Q: What does vdW-DF3-opt2 give for orthorhombic Y3As2PO12 (C222, no. 21) (remark: doubtful: it includes the strain energy of another functional's geometry)?
A: The ΔH_mix relative to YPO4 (P6222) and YAsO4 (P6222) is 1.769 meV per atom.

Task: estimate the vdW-DF3-opt2 result for Y3AsP2O12 (C222) (remark: doubtful: it includes the strain energy of another functional's geometry).
Answer: ΔH_mix relative to YPO4 (P6222) and YAsO4 (P6222) 1.783 meV per atom